Relaxed structures from a DFT study of Re on Ir's site at the 1/2⟨110⟩ 60° dislocation in Ir (Fm-3m)

They can include metastable forms and reference structures, such as a clean host or a free molecule. Learned potentials proposed many of the starting structures, and made any amorphous part.

The defect in the dipole's cell (Ir629Re), relaxed in PBEsol with the first 423 atoms held:
630
Lattice="41.2196 0 -0.6772 1.2199 26.5685 0.7014 0 0 8.1259" pbc="T T T"
Ir 29.19 1.041 -0.292
Ir 24.336 1.26 -0.314
Ir 30.854 3.17 -0.224
Ir 26.027 3.374 -0.24
Ir 32.51 5.323 -0.163
Ir 27.737 5.492 -0.171
Ir 22.82 5.698 -0.175
Ir 37.247 5.254 -0.142
Ir 34.148 7.5 -0.118
Ir 38.822 7.468 -0.115
Ir 29.502 7.641 -0.119
Ir 24.94 7.872 -0.109
Ir 20.484 8.04 -0.073
Ir 35.735 9.694 -0.085
Ir 40.367 9.702 -0.11
Ir 31.114 9.81 -0.072
Ir 26.536 10.019 -0.053
Ir 16.011 7.983 0.024
Ir 21.998 10.23 -0.01
Ir 32.693 11.983 -0.032
Ir 28.119 12.183 -0.007
Ir 23.564 12.403 0.025
Ir 29.71 14.351 0.036
Ir 17.475 10.246 0.074
Ir 19.005 12.484 0.07
Ir 25.146 14.57 0.064
Ir 15.953 14.682 0.139
Ir 20.551 14.695 0.09
Ir 26.728 16.74 0.107
Ir 22.118 16.889 0.12
Ir 12.946 10.178 0.213
Ir 14.444 12.432 0.158
Ir 11.351 14.57 0.23
Ir 28.342 18.902 0.157
Ir 23.715 19.074 0.159
Ir 25.382 21.24 0.206
Ir 11.497 7.925 0.259
Ir 9.859 12.287 0.304
Ir 27.056 23.379 0.269
Ir 28.732 25.497 0.338
Ir 23.893 25.694 0.313
Ir 8.376 9.992 0.387
Ir 2.274 7.549 0.544
Ir 6.922 7.704 0.468
Ir 3.773 9.811 0.503
Ir 3.997 3.19 0.607
Ir 0.762 5.301 0.563
Ir 5.506 5.436 0.586
Ir 7.292 1.122 0.678
Ir 8.803 3.365 0.669
Ir 10.305 5.602 0.677
Ir 12.145 1.304 0.775
Ir 17.028 1.386 0.948
Ir 13.699 3.519 0.879
Ir 21.9 1.357 1.022
Ir 18.641 3.585 1.041
Ir 26.766 1.15 1.052
Ir 28.447 3.265 1.122
Ir 23.597 3.489 1.104
Ir 15.245 5.711 1.092
Ir 34.88 5.274 1.2
Ir 39.614 5.263 1.228
Ir 30.131 5.398 1.186
Ir 25.317 5.599 1.183
Ir 20.22 5.746 1.175
Ir 36.484 7.469 1.239
Ir 41.159 7.496 1.235
Ir 31.819 7.558 1.235
Ir 27.206 7.746 1.238
Ir 18.258 8.008 1.315
Ir 22.705 7.995 1.259
Ir 33.421 9.737 1.276
Ir 38.051 9.682 1.26
Ir 28.818 9.905 1.289
Ir 24.265 10.141 1.319
Ir 30.401 12.073 1.334
Ir 19.733 10.259 1.379
Ir 25.842 12.299 1.363
Ir 21.284 12.469 1.398
Ir 27.432 14.466 1.405
Ir 22.851 14.649 1.43
Ir 13.752 7.978 1.495
Ir 15.216 10.219 1.49
Ir 16.726 12.467 1.462
Ir 13.652 14.636 1.533
Ir 18.251 14.704 1.465
Ir 29.015 16.632 1.451
Ir 24.428 16.827 1.468
Ir 15.171 16.891 1.512
Ir 19.802 16.921 1.481
Ir 12.038 19.034 1.535
Ir 26.037 19 1.513
Ir 16.707 19.131 1.51
Ir 21.382 19.122 1.511
Ir 13.537 21.285 1.504
Ir 18.272 21.353 1.531
Ir 10.291 23.387 1.456
Ir 15.081 23.522 1.514
Ir 11.82 25.629 1.454
Ir 12.154 12.372 1.579
Ir 9.054 14.484 1.645
Ir 10.546 16.768 1.584
Ir 27.77 21.151 1.564
Ir 23.007 21.306 1.554
Ir 29.471 23.274 1.63
Ir 24.653 23.467 1.613
Ir 19.867 23.557 1.579
Ir 16.652 25.742 1.564
Ir 21.483 25.749 1.647
Ir 9.222 7.81 1.74
Ir 10.664 10.097 1.656
Ir 7.565 12.187 1.735
Ir 26.309 25.604 1.682
Ir 6.079 9.893 1.807
Ir 3.131 5.362 1.928
Ir 4.603 7.618 1.871
Ir 1.461 9.747 1.895
Ir 6.399 3.274 1.99
Ir 7.892 5.521 1.958
Ir 9.719 1.218 2.072
Ir 11.224 3.461 2.081
Ir 14.583 1.353 2.225
Ir 19.468 1.397 2.347
Ir 16.165 3.555 2.34
Ir 12.782 5.647 2.277
Ir 29.19 1.041 2.416
Ir 24.336 1.26 2.395
Ir 21.138 3.581 2.435
Ir 30.854 3.17 2.485
Ir 26.027 3.374 2.469
Ir 32.51 5.323 2.546
Ir 27.737 5.492 2.538
Ir 17.706 5.741 2.507
Ir 22.82 5.698 2.534
Ir 37.247 5.254 2.567
Ir 34.148 7.5 2.59
Ir 38.822 7.468 2.594
Ir 29.502 7.641 2.589
Ir 24.94 7.872 2.6
Ir 20.484 8.04 2.636
Ir 35.735 9.694 2.624
Ir 40.367 9.702 2.598
Ir 31.114 9.81 2.636
Ir 16.011 7.983 2.732
Ir 26.536 10.019 2.656
Ir 21.998 10.23 2.698
Ir 32.693 11.983 2.677
Ir 28.119 12.183 2.702
Ir 23.564 12.403 2.733
Ir 29.71 14.351 2.745
Ir 17.475 10.246 2.783
Ir 19.005 12.484 2.778
Ir 25.146 14.57 2.772
Ir 15.953 14.682 2.848
Ir 20.551 14.695 2.799
Ir 26.728 16.74 2.816
Ir 17.486 16.921 2.847
Ir 22.118 16.889 2.828
Ir 11.166 21.22 2.848
Ir 12.688 23.464 2.837
Ir 9.407 25.544 2.772
Ir 12.946 10.178 2.922
Ir 14.444 12.432 2.867
Ir 11.351 14.57 2.938
Ir 12.857 16.839 2.896
Ir 28.342 18.902 2.866
Ir 9.711 18.96 2.923
Ir 14.371 19.093 2.871
Ir 19.045 19.142 2.863
Ir 23.715 19.074 2.867
Ir 25.382 21.24 2.915
Ir 15.905 21.333 2.87
Ir 20.639 21.343 2.898
Ir 17.475 23.554 2.904
Ir 14.233 25.7 2.857
Ir 11.497 7.925 2.968
Ir 9.859 12.287 3.013
Ir 27.056 23.379 2.977
Ir 22.258 23.529 2.953
Ir 28.732 25.497 3.046
Ir 23.893 25.694 3.022
Ir 19.07 25.762 2.969
Ir 8.376 9.992 3.096
Ir 6.922 7.704 3.177
Ir 3.773 9.811 3.212
Ir 3.997 3.19 3.316
Ir 0.762 5.301 3.272
Ir 5.506 5.436 3.295
Ir 2.274 7.549 3.253
Ir 7.292 1.122 3.386
Ir 8.803 3.365 3.377
Ir 10.305 5.602 3.386
Ir 12.145 1.304 3.484
Ir 13.699 3.519 3.587
Ir 17.028 1.386 3.657
Ir 21.9 1.357 3.731
Ir 18.641 3.585 3.749
Ir 26.766 1.15 3.761
Ir 28.447 3.265 3.831
Ir 23.597 3.489 3.813
Ir 15.245 5.711 3.801
Ir 34.88 5.274 3.908
Ir 39.614 5.263 3.937
Ir 30.131 5.398 3.894
Ir 25.317 5.599 3.892
Ir 20.22 5.746 3.883
Ir 36.484 7.469 3.947
Ir 41.159 7.496 3.944
Ir 31.819 7.558 3.943
Ir 27.206 7.746 3.947
Ir 18.258 8.008 4.023
Ir 22.705 7.995 3.968
Ir 33.421 9.737 3.985
Ir 38.051 9.682 3.968
Ir 28.818 9.905 3.998
Ir 24.265 10.141 4.028
Ir 30.401 12.073 4.043
Ir 19.733 10.259 4.088
Ir 25.842 12.299 4.071
Ir 21.284 12.469 4.106
Ir 27.432 14.466 4.114
Ir 22.851 14.649 4.139
Ir 13.752 7.978 4.203
Ir 15.216 10.219 4.199
Ir 16.726 12.467 4.17
Ir 13.652 14.636 4.241
Ir 18.251 14.704 4.174
Ir 29.015 16.632 4.16
Ir 24.428 16.827 4.177
Ir 15.171 16.891 4.221
Ir 19.802 16.921 4.19
Ir 12.038 19.034 4.244
Ir 26.037 19 4.222
Ir 16.707 19.132 4.218
Ir 21.382 19.122 4.219
Ir 13.537 21.285 4.213
Ir 18.272 21.353 4.239
Ir 10.291 23.387 4.164
Ir 15.081 23.522 4.222
Ir 11.82 25.629 4.163
Ir 12.154 12.372 4.288
Ir 10.546 16.768 4.292
Ir 27.77 21.151 4.273
Ir 23.007 21.306 4.263
Ir 29.471 23.274 4.339
Ir 24.653 23.467 4.322
Ir 19.867 23.557 4.287
Ir 16.652 25.742 4.273
Ir 9.222 7.81 4.449
Ir 10.664 10.097 4.365
Ir 7.565 12.187 4.444
Ir 9.054 14.484 4.353
Ir 26.309 25.604 4.39
Ir 21.483 25.749 4.355
Ir 6.079 9.893 4.516
Ir 3.131 5.362 4.637
Ir 4.603 7.618 4.579
Ir 1.461 9.747 4.604
Ir 6.399 3.274 4.699
Ir 7.892 5.521 4.667
Ir 9.719 1.218 4.78
Ir 11.224 3.461 4.79
Ir 14.583 1.353 4.933
Ir 16.165 3.555 5.048
Ir 12.782 5.647 4.985
Ir 29.19 1.041 5.125
Ir 24.336 1.26 5.103
Ir 19.468 1.397 5.056
Ir 21.138 3.581 5.144
Ir 30.854 3.17 5.194
Ir 26.027 3.374 5.178
Ir 27.737 5.492 5.246
Ir 17.706 5.741 5.216
Ir 22.82 5.698 5.243
Ir 32.51 5.323 5.254
Ir 37.247 5.254 5.275
Ir 34.148 7.5 5.299
Ir 38.822 7.468 5.302
Ir 29.502 7.641 5.298
Ir 24.94 7.872 5.308
Ir 20.484 8.04 5.344
Ir 35.735 9.694 5.333
Ir 40.367 9.702 5.307
Ir 31.114 9.81 5.345
Ir 16.011 7.983 5.441
Ir 26.536 10.019 5.365
Ir 21.998 10.23 5.407
Ir 32.693 11.983 5.385
Ir 28.119 12.183 5.411
Ir 23.564 12.403 5.442
Ir 17.475 10.246 5.492
Ir 19.005 12.484 5.487
Ir 29.71 14.351 5.454
Ir 25.146 14.57 5.481
Ir 20.551 14.695 5.508
Ir 26.728 16.74 5.525
Ir 22.118 16.889 5.537
Ir 12.688 23.464 5.546
Ir 9.407 25.544 5.481
Ir 12.946 10.178 5.63
Ir 14.444 12.432 5.576
Ir 11.351 14.57 5.647
Ir 15.953 14.682 5.556
Ir 12.857 16.839 5.605
Ir 17.486 16.921 5.556
Ir 28.342 18.902 5.574
Ir 9.711 18.96 5.631
Ir 14.371 19.093 5.58
Ir 19.045 19.142 5.572
Ir 23.715 19.074 5.576
Ir 11.166 21.22 5.557
Ir 25.382 21.24 5.623
Ir 15.905 21.333 5.579
Ir 20.639 21.343 5.607
Ir 17.475 23.554 5.613
Ir 14.233 25.7 5.565
Ir 11.497 7.925 5.676
Ir 9.859 12.287 5.722
Ir 27.056 23.379 5.686
Ir 22.258 23.529 5.662
Ir 23.893 25.694 5.73
Ir 19.07 25.762 5.678
Ir 8.376 9.992 5.804
Ir 28.732 25.497 5.755
Ir 6.922 7.704 5.885
Ir 3.773 9.811 5.921
Ir 3.997 3.19 6.024
Ir 0.762 5.301 5.981
Ir 5.506 5.436 6.003
Ir 2.274 7.549 5.961
Ir 7.292 1.122 6.095
Ir 8.803 3.365 6.086
Ir 10.305 5.602 6.094
Ir 12.145 1.304 6.192
Ir 13.699 3.519 6.296
Ir 17.028 1.386 6.366
Ir 21.9 1.357 6.439
Ir 26.766 1.15 6.47
Ir 28.447 3.265 6.539
Ir 23.597 3.489 6.521
Ir 18.641 3.585 6.458
Ir 15.245 5.711 6.509
Ir 34.88 5.274 6.617
Ir 39.614 5.263 6.645
Ir 30.131 5.398 6.603
Ir 25.317 5.599 6.6
Ir 20.22 5.746 6.592
Ir 36.484 7.469 6.656
Ir 41.159 7.496 6.652
Ir 31.819 7.558 6.652
Ir 27.206 7.746 6.655
Ir 18.258 8.008 6.732
Ir 22.705 7.995 6.677
Ir 33.421 9.737 6.694
Ir 38.051 9.682 6.677
Ir 28.818 9.905 6.707
Ir 24.265 10.141 6.737
Ir 19.733 10.259 6.796
Ir 30.401 12.073 6.752
Ir 25.842 12.299 6.78
Ir 21.284 12.469 6.815
Ir 27.432 14.466 6.823
Ir 22.851 14.649 6.848
Ir 13.752 7.978 6.912
Ir 15.216 10.219 6.908
Ir 16.726 12.467 6.879
Ir 18.251 14.704 6.882
Ir 29.015 16.632 6.869
Ir 24.428 16.827 6.886
Ir 15.171 16.891 6.929
Ir 19.802 16.921 6.899
Ir 26.037 19 6.931
Ir 16.707 19.132 6.927
Ir 21.382 19.122 6.928
Ir 13.537 21.285 6.922
Ir 18.272 21.353 6.948
Ir 10.291 23.387 6.873
Ir 15.081 23.522 6.931
Ir 11.82 25.629 6.871
Ir 12.154 12.372 6.997
Ir 13.652 14.636 6.95
Ir 10.546 16.768 7.001
Ir 12.038 19.034 6.952
Ir 27.77 21.151 6.981
Ir 23.007 21.306 6.971
Ir 29.471 23.274 7.048
Ir 24.653 23.467 7.03
Ir 19.867 23.557 6.996
Ir 16.652 25.742 6.982
Ir 10.664 10.097 7.074
Ir 9.054 14.484 7.062
Ir 26.309 25.604 7.099
Ir 21.483 25.749 7.064
Ir 9.222 7.81 7.158
Ir 6.079 9.893 7.224
Ir 7.565 12.187 7.153
Ir 3.131 5.362 7.346
Ir 4.603 7.618 7.288
Ir 1.461 9.747 7.313
Ir 6.399 3.274 7.407
Ir 7.892 5.521 7.376
Ir 9.719 1.218 7.489
Ir 11.224 3.461 7.498
Ir 14.583 1.353 7.642
Ir 12.782 5.647 7.694
Ir 19.468 1.397 7.765
Ir 16.165 3.555 7.757
Ir 21.138 3.581 7.852
Ir 17.706 5.741 7.925
Ir 9.407 25.544 8.19
Ir 12.857 16.839 8.313
Ir 17.486 16.921 8.265
Ir 9.711 18.96 8.34
Ir 14.371 19.093 8.289
Ir 19.045 19.142 8.28
Ir 11.166 21.22 8.266
Ir 15.905 21.333 8.287
Ir 20.639 21.343 8.316
Ir 12.688 23.464 8.254
Ir 17.475 23.554 8.321
Ir 14.233 25.7 8.274
Ir 22.258 23.529 8.371
Ir 19.07 25.762 8.387
Ir 34.017 0.873 -0.268
Ir 38.842 0.855 -0.214
Ir 35.641 3.059 -0.199
Ir 40.431 3.062 -0.131
Ir 37.293 11.902 -0.064
Ir 38.827 14.136 -0.055
Ir 40.345 16.386 -0.08
Ir 34.266 14.157 0.002
Ir 35.824 16.35 0.028
Ir 41.807 18.68 -0.04
Ir 31.29 16.511 0.081
Ir 37.306 18.566 0.091
Ir 32.866 18.653 0.139
Ir 35.22 20.872 0.206
Re 40.214 20.866 0.221
Ir 30.172 21.048 0.21
Ir 36.822 23.01 0.324
Ir 31.892 23.162 0.281
Ir 5.27 12.091 0.448
Ir 6.76 14.384 0.361
Ir 3.664 16.479 0.443
Ir 41.702 23.05 0.365
Ir 38.453 25.212 0.406
Ir 33.588 25.286 0.357
Ir 2.173 14.213 0.514
Ir 2.462 0.942 0.611
Ir 0.671 11.953 0.553
Ir 36.426 0.849 1.104
Ir 31.606 0.945 1.071
Ir 33.252 3.098 1.141
Ir 38.034 3.05 1.177
Ir 34.993 11.926 1.308
Ir 39.591 11.913 1.265
Ir 36.547 14.121 1.333
Ir 41.105 14.163 1.252
Ir 38.087 16.349 1.335
Ir 2.151 25.263 1.296
Ir 31.987 14.239 1.375
Ir 33.557 16.404 1.413
Ir 39.536 18.657 1.416
Ir 5.483 23.208 1.413
Ir 6.989 25.454 1.39
Ir 35.09 18.575 1.473
Ir 30.621 18.785 1.505
Ir 4.037 20.952 1.482
Ir 8.798 21.143 1.494
Ir 7.397 18.87 1.623
Ir 37.779 20.845 1.557
Ir 32.627 20.943 1.561
Ir 34.336 23.056 1.644
Ir 5.951 16.58 1.707
Ir 39.308 23.024 1.691
Ir 36.024 25.215 1.733
Ir 31.155 25.389 1.7
Ir 4.467 14.29 1.792
Ir 2.838 18.644 1.847
Ir 40.892 25.242 1.798
Ir 0.048 0.871 1.909
Ir 1.601 3.115 1.936
Ir 2.972 12.011 1.86
Ir 1.381 16.415 1.885
Ir 4.872 1.028 2.001
Ir 1.412 20.918 2.299
Ir 34.016 0.874 2.441
Ir 38.84 0.857 2.494
Ir 35.643 3.055 2.511
Ir 40.431 3.063 2.578
Ir 37.293 11.901 2.645
Ir 40.344 16.376 2.629
Ir 38.826 14.132 2.654
Ir 34.266 14.157 2.711
Ir 35.824 16.353 2.736
Ir 41.808 18.629 2.662
Ir 3.056 23.066 2.72
Ir 4.554 25.343 2.71
Ir 31.29 16.512 2.79
Ir 37.306 18.577 2.804
Ir 32.866 18.655 2.847
Ir 7.891 23.305 2.79
Ir 35.152 20.874 2.925
Ir 40.215 20.869 2.907
Ir 30.173 21.049 2.918
Ir 6.424 21.055 2.852
Ir 8.243 16.681 2.992
Ir 36.815 23.003 3.031
Ir 31.892 23.165 2.988
Ir 6.761 14.383 3.069
Ir 5.101 18.766 3.061
Ir 41.734 23.073 3.088
Ir 38.443 25.225 3.122
Ir 33.589 25.285 3.063
Ir 5.27 12.091 3.157
Ir 2.174 14.212 3.223
Ir 3.665 16.478 3.153
Ir 2.46 0.941 3.32
Ir 0.67 11.954 3.262
Ir 36.425 0.848 3.816
Ir 31.607 0.944 3.779
Ir 33.249 3.098 3.85
Ir 38.034 3.05 3.886
Ir 34.992 11.925 4.017
Ir 39.59 11.912 3.974
Ir 36.547 14.123 4.041
Ir 41.106 14.158 3.962
Ir 38.087 16.351 4.045
Ir 2.13 25.249 3.998
Ir 31.987 14.239 4.083
Ir 33.558 16.404 4.122
Ir 39.542 18.63 4.116
Ir 5.488 23.21 4.123
Ir 6.991 25.455 4.099
Ir 35.089 18.571 4.184
Ir 30.62 18.785 4.214
Ir 4.052 20.95 4.196
Ir 8.796 21.142 4.202
Ir 7.398 18.869 4.331
Ir 32.61 20.944 4.271
Ir 37.745 20.85 4.275
Ir 5.952 16.578 4.415
Ir 39.285 23.036 4.408
Ir 34.322 23.059 4.355
Ir 36.015 25.213 4.443
Ir 31.156 25.389 4.409
Ir 4.468 14.29 4.501
Ir 40.88 25.242 4.503
Ir 0.049 0.871 4.618
Ir 1.601 3.114 4.644
Ir 2.971 12.014 4.569
Ir 1.385 16.41 4.595
Ir 2.834 18.652 4.558
Ir 4.871 1.029 4.71
Ir 1.427 20.934 5.005
Ir 34.016 0.873 5.15
Ir 38.84 0.854 5.205
Ir 35.642 3.056 5.217
Ir 40.431 3.062 5.286
Ir 40.344 16.383 5.34
Ir 37.293 11.902 5.353
Ir 38.826 14.133 5.363
Ir 34.266 14.157 5.419
Ir 35.824 16.351 5.445
Ir 41.806 18.643 5.366
Ir 3.062 23.071 5.429
Ir 4.555 25.345 5.417
Ir 31.29 16.512 5.499
Ir 37.309 18.575 5.507
Ir 7.891 23.305 5.5
Ir 32.867 18.656 5.557
Ir 35.147 20.871 5.617
Ir 30.172 21.049 5.627
Ir 6.429 21.055 5.562
Ir 8.243 16.681 5.701
Ir 40.222 20.895 5.671
Ir 36.813 22.998 5.739
Ir 31.89 23.164 5.699
Ir 6.761 14.384 5.778
Ir 5.1 18.767 5.767
Ir 41.746 23.088 5.788
Ir 38.437 25.224 5.814
Ir 33.589 25.284 5.776
Ir 5.27 12.09 5.865
Ir 2.174 14.211 5.932
Ir 3.665 16.48 5.861
Ir 2.461 0.942 6.028
Ir 0.67 11.954 5.971
Ir 36.427 0.846 6.527
Ir 31.606 0.945 6.488
Ir 38.033 3.05 6.595
Ir 33.251 3.098 6.558
Ir 34.993 11.926 6.725
Ir 39.591 11.913 6.683
Ir 41.105 14.162 6.67
Ir 2.137 25.252 6.711
Ir 36.547 14.122 6.751
Ir 31.987 14.239 6.792
Ir 33.557 16.404 6.83
Ir 38.087 16.356 6.757
Ir 39.542 18.659 6.828
Ir 5.487 23.211 6.831
Ir 6.993 25.456 6.808
Ir 35.091 18.573 6.893
Ir 30.621 18.786 6.923
Ir 4.07 20.949 6.905
Ir 8.798 21.142 6.911
Ir 7.398 18.868 7.04
Ir 37.777 20.848 6.988
Ir 32.621 20.942 6.982
Ir 5.951 16.579 7.124
Ir 39.311 23.026 7.133
Ir 34.334 23.052 7.067
Ir 31.156 25.389 7.118
Ir 4.467 14.29 7.21
Ir 36.022 25.215 7.152
Ir 40.893 25.243 7.216
Ir 0.048 0.87 7.325
Ir 2.972 12.01 7.278
Ir 1.384 16.411 7.3
Ir 2.83 18.655 7.269
Ir 4.872 1.029 7.418
Ir 1.602 3.114 7.353
Ir 1.399 20.94 7.7
Ir 3.048 23.066 8.138
Ir 4.552 25.342 8.125
Ir 7.891 23.305 8.209
Ir 6.431 21.055 8.272
Ir 8.243 16.681 8.41
Ir 5.099 18.77 8.475
